At the SevenNet-l3i5 (machine-learned potential) level, Cu$_2$InAlO$_4$ (space group P2/m) shows a shear modulus (VRH average) of 52.72 GPa, a Young's modulus E in the Hill approximation of 141.6 GPa, a Poisson's ratio from the Hill-averaged bulk and shear moduli of 0.343, an aggregate compressional wave velocity V$_P$ of 6.220 km/s, an aggregate shear-wave velocity V$_S$ of 3.043 km/s and a θ$_D$ from elastic constants of 442.8 K.
According to PET-MAD-S 1.6 (machine-learned potential), Sc$_3$InAlN$_5$ (space group R3m) has a shear modulus (VRH average) of 137.0 GPa, a Young's modulus E in the Hill approximation of 337.4 GPa, an elastic stiffness coefficient c$_{11}$ of 412.7 GPa, an elastic stiffness coefficient c$_{12}$ of 124.5 GPa, an elastic stiffness coefficient c$_{13}$ of 92.37 GPa and an elastic stiffness coefficient c$_{33}$ of 439.5 GPa.
According to SevenNet-0 (machine-learned potential), LaHfSbO$_6$ (space group P312) has a shear modulus (VRH average) of 50.78 GPa, a Young's modulus E in the Hill approximation of 134.3 GPa, an elastic stiffness coefficient c$_{11}$ of 231.8 GPa, an elastic stiffness coefficient c$_{12}$ of 117.0 GPa, an elastic stiffness coefficient c$_{13}$ of 86.52 GPa and an elastic stiffness coefficient c$_{33}$ of 141.2 GPa.
According to PET-OMat-S+D3(BJ) (machine-learned potential), Au$_3$NbSe$_3$Te (space group R3m) has a shear modulus (VRH average) of 17.70 GPa, a Young's modulus E in the Hill approximation of 44.55 GPa, an elastic stiffness coefficient c$_{11}$ of 57.88 GPa, an elastic stiffness coefficient c$_{12}$ of 21.07 GPa, an elastic stiffness coefficient c$_{13}$ of 19.36 GPa and an elastic stiffness coefficient c$_{33}$ of 44.16 GPa.
At the PET-OMat-S (machine-learned potential) level, WRuCoAl (space group Pmmm) shows a shear modulus (VRH average) of 83.60 GPa, a Young's modulus E in the Hill approximation of 223.6 GPa, a Poisson's ratio from the Hill-averaged bulk and shear moduli of 0.338, an aggregate compressional wave velocity V$_P$ of 5.515 km/s, an aggregate shear-wave velocity V$_S$ of 2.731 km/s and a θ$_D$ from elastic constants of 381.1 K.
At the MACE-MPA-0 (machine-learned potential) level, V$_5$RhCd$_2$ (space group P$\bar{4}$m2) shows a shear modulus (VRH average) of 26.94 GPa, a Young's modulus E in the Hill approximation of 75.97 GPa, an elastic stiffness coefficient c$_{11}$ of 232.1 GPa, an elastic stiffness coefficient c$_{12}$ of 79.45 GPa, an elastic stiffness coefficient c$_{13}$ of 105.5 GPa and an elastic stiffness coefficient c$_{33}$ of 222.4 GPa.
At the PET-OMat-S (machine-learned potential) level, Rh$_2$CoAl$_3$ (space group P4/mmm) shows a shear modulus (VRH average) of 98.83 GPa, a Young's modulus E in the Hill approximation of 251.3 GPa, an elastic stiffness coefficient c$_{11}$ of 284.9 GPa, an elastic stiffness coefficient c$_{12}$ of 134.1 GPa, an elastic stiffness coefficient c$_{13}$ of 127.7 GPa and an elastic stiffness coefficient c$_{33}$ of 298.9 GPa.
According to MACE-MPA-0 (machine-learned potential), Ta$_2$CrFe (space group P4$_2$/mmc) has a shear modulus (VRH average) of 105.8 GPa, a Young's modulus E in the Hill approximation of 277.6 GPa, a highest Gamma-point phonon wavenumber of the calculated cell of 296.2 cm^-1, a relative energy E$_{rel}$ (reference: Fm$\bar{3}$m ordering) of -9.808 meV/atom, a Poisson's ratio from the Hill-averaged bulk and shear moduli of 0.312 and an aggregate compressional wave velocity V$_P$ of 5.372 km/s.
According to PET-MAD-S 1.6 (machine-learned potential), K$_3$RbZnP$_2$ (space group R3m) has a shear modulus (VRH average) of 7.77 GPa, a Young's modulus E in the Hill approximation of 20.43 GPa, an elastic stiffness coefficient c$_{11}$ of 31.75 GPa, an elastic stiffness coefficient c$_{12}$ of 11.25 GPa, an elastic stiffness coefficient c$_{13}$ of 9.65 GPa and an elastic stiffness coefficient c$_{33}$ of 40.94 GPa.
According to DFT-PBEsol, Ga$_4$N$_3$P (space group Amm2) has a shear modulus (VRH average) of 77.35 GPa, a Young's modulus E in the Hill approximation of 196.3 GPa, a Poisson's ratio from the Hill-averaged bulk and shear moduli of 0.269, a hardness (Vickers, empirical estimate) of 11.68 GPa, an aggregate compressional wave velocity V$_P$ of 6.695 km/s and an aggregate shear-wave velocity V$_S$ of 3.765 km/s.
At the PET-OMat-S (machine-learned potential) level, Na$_2$LaScTe$_4$ (space group P2/m) (lattice parameters set to Na$_2$YScTe$_4$ values) shows a shear modulus (VRH average) of 18.16 GPa, a Young's modulus E in the Hill approximation of 46.67 GPa, a Poisson's ratio from the Hill-averaged bulk and shear moduli of 0.285, an aggregate compressional wave velocity V$_P$ of 3.479 km/s, an aggregate shear-wave velocity V$_S$ of 1.908 km/s and a θ$_D$ from elastic constants of 202.1 K.
At the PET-OMAD-S (machine-learned potential) level, Sn$_2$Pb$_2$SeTe$_3$ (space group Cmmm) shows a shear modulus (VRH average) of 20.57 GPa, a Young's modulus E in the Hill approximation of 52.58 GPa, a Poisson's ratio from the Hill-averaged bulk and shear moduli of 0.278, an aggregate compressional wave velocity V$_P$ of 3.002 km/s, an aggregate shear-wave velocity V$_S$ of 1.664 km/s and a θ$_D$ from elastic constants of 175.5 K.